Simulation summary

[transition-state theory on ωB97M-V//r2SCAN+rVV10] amorphous SiO₂ film surface with an areal OH density of 4.1/nm², reaction BuSH → SBu* + H* (by S-H scission, opening one of the surface's Si-O bonds; BuSH = butanethiol), 10 Pa gas pressure, 1.45 nm² cell (remark: r2SCAN+rVV10 missed its lab check on sticking probabilities; a lower path may exist; one patch of a glass that a learned potential made; the slab has a lower form; with estimated vibrations): log10 k_fwd (k_fwd in s⁻¹, adsorbed reactant) at 250 °C = -4.2